DFT results

half-Heusler HfPtGe (F-43m, no. 216) | PW91 | minimum optical phonon frequency ω_min at the Γ point (imaginary modes negative): 163.6 cm⁻¹ | birefringence Δn (ne − no): 0.000
ordered AlSe0.5S0.5, 2D sheet | DFT (PBE) | minimum optical phonon frequency ω_min at the Γ point (imaginary modes negative): 71.98 cm⁻¹
Hf5NbCN5 (P3m1, no. 156) | PET-OMat-S (machine-learned potential) | minimum optical phonon frequency ω_min at the Γ point (imaginary modes negative): 66.46 cm⁻¹
BaNaAl8 (Cmmm, no. 65) | PET-OMAD-S (machine-learned potential) | minimum optical phonon frequency ω_min at the Γ point (imaginary modes negative): 71.75 cm⁻¹
Na3AsS4 (P-43m) | SevenNet-l3i5 (machine-learned potential) | minimum optical phonon frequency ω_min at the Γ point (imaginary modes negative): 41.58 cm⁻¹
CuZn7O8 (Amm2, no. 38) | MACE-MPA-0 (machine-learned potential) | minimum optical phonon frequency ω_min at the Γ point (imaginary modes negative): 69.98 cm⁻¹
TiGe3Si2N8 (Pm, no. 6) | PET-MAD-S 1.6 (machine-learned potential) | minimum optical phonon frequency ω_min at the Γ point (imaginary modes negative): 115.1 cm⁻¹
NaLiTaNbO6 (C2) | MACE-MPA-0 (machine-learned potential) | minimum optical phonon frequency ω_min at the Γ point (imaginary modes negative): 51.27 cm⁻¹
HfTi2Cr2N5 (R3m) | SevenNet-l3i5 (machine-learned potential) | minimum optical phonon frequency ω_min at the Γ point (imaginary modes negative): 34.15 cm⁻¹
ordered Ba0.5Sr0.5ZrO3 (Amm2, no. 38) | SevenNet-l3i5 (machine-learned potential) | minimum optical phonon frequency ω_min at the Γ point (imaginary modes negative): -35.86 cm⁻¹
C15 TiCo2 (Fd-3m) | CHGNet 0.3.0 (machine-learned potential) | minimum optical phonon frequency ω_min at the Γ point (imaginary modes negative): -109.1 cm⁻¹
BaPb3 (Pm-3m, no. 221) | DFT-LDA | minimum optical phonon frequency ω_min at the Γ point (imaginary modes negative): -35.82 cm⁻¹
LiBaTiH6 (F-43m, no. 216) | PET-OMat-S (machine-learned potential) | minimum optical phonon frequency ω_min at the Γ point (imaginary modes negative): 145.5 cm⁻¹
cubic Rb2SiF6, uniaxially strained by +1% along [001] | DFT (PBE) | minimum optical phonon frequency ω_min at the Γ point (imaginary modes negative): 48.84 cm⁻¹ | average ε∞: 1.874 | orientationally averaged refractive index in the long-wavelength limit: 1.369 | birefringence Δn (ne − no): 0.001 [measured: unstrained Rb2SiF6 (Fm-3m): refractive index 1.3534 (at 589 nm)]
YAl2 (Fd-3m, no. 227) | DFT (PBEsol) | minimum optical phonon frequency ω_min at the Γ point (imaginary modes negative): 159.0 cm⁻¹
CdZn3SO3 (Pm, no. 6), (001) plane strained biaxially by +1.5% | PET-OMat-S (machine-learned potential) | minimum optical phonon frequency ω_min at the Γ point (imaginary modes negative): 40.79 cm⁻¹
ZrSiC2 (P3m1, no. 156) | PET-OMat-S (machine-learned potential) | minimum optical phonon frequency ω_min at the Γ point (imaginary modes negative): 12.26 cm⁻¹
AlB2N2P (Cm, no. 8), -1.5% axial strain along [001] at fixed cross-section | PET-MAD-S 1.6+D3(BJ) (machine-learned potential) | minimum optical phonon frequency ω_min at the Γ point (imaginary modes negative): 176.3 cm⁻¹
ordered Sn0.5Ge0.5Se0.5Te0.5 (R3m, no. 160), uniaxially strained by +1% along [0001] | DFT-LDA | minimum optical phonon frequency ω_min at the Γ point (imaginary modes negative): 72.15 cm⁻¹
ordered W0.5Mo0.5S2 (P-6m2, no. 187) | PBE+D3(BJ) | minimum optical phonon frequency ω_min at the Γ point (imaginary modes negative): 32.74 cm⁻¹
ordered AlP0.75As0.25 (Cm, no. 8) | GFN1-xTB (tight binding) | minimum optical phonon frequency ω_min at the Γ point (imaginary modes negative): 73.15 cm⁻¹
InGaS2 (P-3m1) | PET-OMAD-S+D3(BJ) (machine-learned potential) | minimum optical phonon frequency ω_min at the Γ point (imaginary modes negative): 25.59 cm⁻¹
ordered HgSe0.5Te0.5 (R3m, no. 160) | SevenNet-l3i5 (machine-learned potential) | minimum optical phonon frequency ω_min at the Γ point (imaginary modes negative): 19.81 cm⁻¹
Ni3ZnO4 (Pm-3n, no. 223) | DFT (PBE) | minimum optical phonon frequency ω_min at the Γ point (imaginary modes negative): -279.0 cm⁻¹
ordered PbS0.5Se0.5 (R-3m, no. 166) | DFT (PBEsol) | minimum optical phonon frequency ω_min at the Γ point (imaginary modes negative): 54.84 cm⁻¹
ordered Ta0.5Nb0.5N (Imm2, no. 44) | DFT (PBEsol) | minimum optical phonon frequency ω_min at the Γ point (imaginary modes negative): 195.9 cm⁻¹
half-Heusler TiNiSn, (001) plane strained biaxially by +1.5% | DFT (PBE) | minimum optical phonon frequency ω_min at the Γ point (imaginary modes negative): 202.2 cm⁻¹
YScInN3 (P3m1, no. 156), shear strain of +3.6% between the [11-20] and [0001] directions | PET-OMat-S (machine-learned potential) | minimum optical phonon frequency ω_min at the Γ point (imaginary modes negative): 90.69 cm⁻¹
ordered Ge0.75Si0.25 (C2/m, no. 12) | GFN1-xTB (tight binding) | minimum optical phonon frequency ω_min at the Γ point (imaginary modes negative): 67.36 cm⁻¹
CaMnF4 (I4/mcm, no. 140), (001) plane strained biaxially by +2.4% | SevenNet-l3i5 (machine-learned potential) | minimum optical phonon frequency ω_min at the Γ point (imaginary modes negative): -76.54 cm⁻¹
Cu3Au-type Ag3Au | DFT (PBEsol) | minimum optical phonon frequency ω_min at the Γ point (imaginary modes negative): 104.2 cm⁻¹
BeGeBi2 (R3m, no. 160) | MACE-MPA-0 (machine-learned potential) | minimum optical phonon frequency ω_min at the Γ point (imaginary modes negative): 33.67 cm⁻¹